Simulation summary

the gas-phase reaction [La(NMe2)3]2 → 2 La(NMe2)3
functional: PBE0-D3(BJ)
remark: not checked against measurements
ΔH_298K of dissociation: 197.2 kJ mol⁻¹
reaction entropy change at 298 K, 1 bar: 195 J/(mol K)

gas-phase reaction [B(SiMe3)3]2 → 2 B(SiMe3)3
functional: ωB97M-V//PBE0-D3(BJ)
remark: not checked against measurements; a species has a lower, rearranged form; the dimer is a loose pair
ΔH_298K of dissociation: 51.4 kJ mol⁻¹
G(products) − G(reactants) at 298 K and 1 bar: -19 kJ mol⁻¹
G(products) − G(reactants) at 500 K and 1 bar: -67 kJ mol⁻¹
G(products) − G(reactants) at 700 K and 1 bar: -114 kJ mol⁻¹

gas-phase reaction [Cu(NMe2)]2 → 2 Cu(NMe2)
functional: ωB97M(2)//PBE0-D3(BJ)
remark: not checked against measurements
ΔH_298K of dissociation: 271.0 kJ mol⁻¹

gas-phase reaction [BaMe2]2 → 2 BaMe2
functional: r2SCAN-D4//PBE0-D3(BJ)
remark: not checked against measurements
ΔH_298K of dissociation: 201.2 kJ mol⁻¹

gas-phase reaction [GaMe2(SMe)]2 → 2 GaMe2(SMe)
functional: CCSD(T)//PBE0-D3(BJ)
remark: not checked against measurements
ΔH_298K of dissociation: 141.8 kJ mol⁻¹

gas-phase reaction [SnEt2]2 → 2 SnEt2
functional: PBE0-D3(BJ)
ΔH_298K of dissociation: 135.5 kJ mol⁻¹
reaction entropy change at 298 K, 1 bar: 176 J/(mol K)

gas-phase reaction [ZnMeI]2 → 2 ZnMeI
functional: CCSD(T)//PBE0-D3(BJ)
remark: not checked against measurements
ΔH_298K of dissociation: 51.4 kJ mol⁻¹

gas-phase reaction [AgCl]2 → 2 AgCl
functional: ωB97M-V//PBE0-D3(BJ)
remark: not checked against measurements
ΔH_298K of dissociation: 178.9 kJ mol⁻¹
G(products) − G(reactants) at 298 K and 1 bar: 138 kJ mol⁻¹
G(products) − G(reactants) at 500 K and 1 bar: 109 kJ mol⁻¹
G(products) − G(reactants) at 700 K and 1 bar: 81 kJ mol⁻¹

gas-phase reaction [ZnH(NEt2)]2 → 2 ZnH(NEt2)
functional: ωB97M(2)//PBE0-D3(BJ)
remark: not checked against measurements
ΔH_298K of dissociation: 132.4 kJ mol⁻¹

the gas-phase reaction [SnBr4]2 → 2 SnBr4
functional: ωB97M-V//PBE0-D3(BJ)
remark: the dimer is a loose pair
ΔH_298K of dissociation: 15.9 kJ mol⁻¹
G(products) − G(reactants) at 298 K and 1 bar: -27 kJ mol⁻¹
G(products) − G(reactants) at 500 K and 1 bar: -61 kJ mol⁻¹
G(products) − G(reactants) at 700 K and 1 bar: -96 kJ mol⁻¹

gas-phase reaction [InH2Et]2 → 2 InH2Et
functional: CCSD(T)//PBE0-D3(BJ)
remark: not checked against measurements
ΔH_298K of dissociation: 106.0 kJ mol⁻¹

the gas-phase reaction [InMe2Br]2 → 2 InMe2Br
functional: ωB97M-V//PBE0-D3(BJ)
ΔH_298K of dissociation: 124.6 kJ mol⁻¹
G(products) − G(reactants) at 298 K and 1 bar: 70 kJ mol⁻¹
G(products) − G(reactants) at 500 K and 1 bar: 31 kJ mol⁻¹
G(products) − G(reactants) at 700 K and 1 bar: -9 kJ mol⁻¹

gas-phase reaction [TaF5]2 → 2 TaF5
functional: CCSD(T)//PBE0-D3(BJ)
remark: not checked against measurements
ΔH_298K of dissociation: 117.0 kJ mol⁻¹

the gas-phase reaction [Cd(OEt)2]2 → 2 Cd(OEt)2
functional: ωB97M-V//PBE0-D3(BJ)
remark: not checked against measurements
ΔH_298K of dissociation: 161.9 kJ mol⁻¹
G(products) − G(reactants) at 298 K and 1 bar: 111 kJ mol⁻¹
G(products) − G(reactants) at 500 K and 1 bar: 73 kJ mol⁻¹
G(products) − G(reactants) at 700 K and 1 bar: 35 kJ mol⁻¹

the gas-phase reaction [BFCl2]2 → 2 BFCl2
functional: ωB97M-V//PBE0-D3(BJ)
remark: not checked against measurements; the dimer is a loose pair
ΔH_298K of dissociation: 7.3 kJ mol⁻¹
G(products) − G(reactants) at 298 K and 1 bar: -34 kJ mol⁻¹
G(products) − G(reactants) at 500 K and 1 bar: -67 kJ mol⁻¹
G(products) − G(reactants) at 700 K and 1 bar: -100 kJ mol⁻¹

gas-phase reaction [Sr(OtBu)2]2 → 2 Sr(OtBu)2
functional: PBE0-D3(BJ)
remark: not checked against measurements
ΔH_298K of dissociation: 256.4 kJ mol⁻¹
reaction entropy change at 298 K, 1 bar: 243 J/(mol K)